{"formula": "oxygen vacancy with incorporated nitrogen near the interface between amorphous HfO2 and the amorphous InGaZn4O7 beneath it", "case": "1.8 Å from interface 1 on the amorphous InGaZn4O7 side", "xc": "hybrid DFT (HSE06)", "remark": "one site in one model; the defect moves or rebonds away from this site; includes a wider rearrangement of the stack; this method missed its lab check", "Fermi level above the amorphous InGaZn4O7 VBM at which charge states +5 and +4 have equal formation energy [eV]": 1.19}